DFT results

Compound  Case  Functional  Remark  Result
GaMe3 adsorbed on bare amorphous HfO2  molecular adsorption, coverage 0.84 nm⁻²  r²SCAN+rVV10  one small patch, and a learned potential made the glass  shortest bond from adsorbate C to surface Hf 2.64 Å; shortest bond from adsorbate H to surface Hf 2.27 Å; shortest bond from adsorbate Ga to surface O 2.00 Å; largest change in Ga-C bond length on adsorption 0.107 Å; largest change in C-H bond length on adsorption 0.012 Å
CHOH adsorbed on Hf/N-terminated HfN(100)  -  rev-vdW-DF2  -  shortest bond from adsorbate C to surface Hf 2.18 Å; shortest bond from adsorbate O to surface Hf 2.31 Å; C-H bond length within the adsorbate 1.10 Å; C-O bond length within the adsorbate 1.47 Å; O-H bond length within the adsorbate 0.97 Å